Rh₂Ti [Pnma]; DFT-r2SCAN; r2SCAN resistivity of a square wire of width 8 nm at 300 K, including any spin-orbit correction: 91.5 μΩ-cm; Drude momentum relaxation time of electrons at 300 K in r2SCAN, with any spin-orbit coupling correction included: 14.9 fs; phonon-limited resistivity at 77 K from the Ziman formula (r2SCAN, including any spin-orbit correction): 10.85 μΩ-cm; plasma frequency ωp (r²SCAN, with any spin-orbit correction): 2.18 eV; d ln ρe-ph/dT at T = 300 K (r2SCAN, SOC-corrected where applicable): 0.362 % per K; resistivity anisotropy ρ_max/ρ_min: 1.33
MgIn5S8 [F-43m]; DFT-r2SCAN; r2SCAN resistivity of a square wire of width 8 nm at 300 K, including any spin-orbit correction: 132.1 μΩ-cm; Drude momentum relaxation time of electrons at 300 K in r2SCAN, with any spin-orbit coupling correction included: 6.4 fs; phonon-limited resistivity at 77 K from the Ziman formula (r2SCAN, including any spin-orbit correction): 15.06 μΩ-cm; r2SCAN plasma frequency: 2.80 eV; d ln ρe-ph/dT at T = 300 K (r2SCAN, SOC-corrected where applicable): 0.368 % per K; ρ_max/ρ_min over directions (r2SCAN, SOC-corrected where applicable): 1.00
PdCoP [P4/nmm]; DFT-r2SCAN; r2SCAN resistivity of a square wire of width 8 nm at 300 K, including any spin-orbit correction: 63.1 μΩ-cm; Drude momentum relaxation time of electrons at 300 K in r2SCAN, with any spin-orbit coupling correction included: 31.9 fs; phonon-limited resistivity at 77 K from the Ziman formula (r2SCAN, including any spin-orbit correction): 3.80 μΩ-cm; plasma frequency ωp (r²SCAN, with any spin-orbit correction): 2.52 eV; d ln ρe-ph/dT at T = 300 K (r2SCAN, SOC-corrected where applicable): 0.372 % per K; resistivity anisotropy ρ_max/ρ_min: 1.17
FeB-type ZrGe; DFT-r2SCAN; r2SCAN resistivity of a square wire of width 8 nm at 300 K, including any spin-orbit correction: 71.5 μΩ-cm; Drude momentum relaxation time of electrons at 300 K in r2SCAN, with any spin-orbit coupling correction included: 32.4 fs; phonon-limited resistivity at 77 K from the Ziman formula (r2SCAN, including any spin-orbit correction): 3.65 μΩ-cm; plasma frequency ωp (r²SCAN, with any spin-orbit correction): 2.37 eV; temperature coefficient of the phonon-limited resistivity at 300 K: 0.370 % per K; ρ_max/ρ_min over directions (r2SCAN, SOC-corrected where applicable): 1.14
VNbGeC [P3̄m1]; DFT-r2SCAN; r2SCAN resistivity of a square wire of width 8 nm at 300 K, including any spin-orbit correction: 42.1 μΩ-cm; Drude momentum relaxation time of electrons at 300 K in r2SCAN, with any spin-orbit coupling correction included: 8.6 fs; phonon-limited resistivity at 77 K from the Ziman formula (r2SCAN, including any spin-orbit correction): 2.92 μΩ-cm; plasma frequency ωp (r²SCAN, with any spin-orbit correction): 4.32 eV; d ln ρe-ph/dT at T = 300 K (r2SCAN, SOC-corrected where applicable): 0.426 % per K; resistivity anisotropy ρ_max/ρ_min: 1.49
Ti₂ScN₃ [Immm]; DFT-r2SCAN; r2SCAN resistivity of a square wire of width 8 nm at 300 K, including any spin-orbit correction: 25.2 μΩ-cm; Drude momentum relaxation time of electrons at 300 K in r2SCAN, with any spin-orbit coupling correction included: 7.0 fs; phonon-limited resistivity at 77 K from the Ziman formula (r2SCAN, including any spin-orbit correction): 1.26 μΩ-cm; plasma frequency ωp (r²SCAN, with any spin-orbit correction): 6.08 eV; temperature coefficient of the phonon-limited resistivity at 300 K: 0.454 % per K; ρ_max/ρ_min over directions (r2SCAN, SOC-corrected where applicable): 1.31
Zr₆C₅ [C2/m]; DFT-r2SCAN; r2SCAN resistivity of a square wire of width 8 nm at 300 K, including any spin-orbit correction: 33.6 μΩ-cm; Drude momentum relaxation time of electrons at 300 K in r2SCAN, with any spin-orbit coupling correction included: 19.0 fs; phonon-limited resistivity at 77 K from the Ziman formula (r2SCAN, including any spin-orbit correction): 1.21 μΩ-cm; r2SCAN plasma frequency: 3.55 eV; d ln ρe-ph/dT at T = 300 K (r2SCAN, SOC-corrected where applicable): 0.493 % per K; ρ_max/ρ_min over directions (r2SCAN, SOC-corrected where applicable): 1.41
L21 InCu₂Sm; DFT-r2SCAN; r2SCAN resistivity of a square wire of width 8 nm at 300 K, including any spin-orbit correction: 35.6 μΩ-cm; Drude momentum relaxation time of electrons at 300 K in r2SCAN, with any spin-orbit coupling correction included: 10.9 fs; phonon contribution to the electrical resistivity at 77 K (Ziman formula): 4.23 μΩ-cm; plasma frequency ωp (r²SCAN, with any spin-orbit correction): 4.67 eV; d ln ρe-ph/dT at T = 300 K (r2SCAN, SOC-corrected where applicable): 0.345 % per K; ρ_max/ρ_min over directions (r2SCAN, SOC-corrected where applicable): 1.00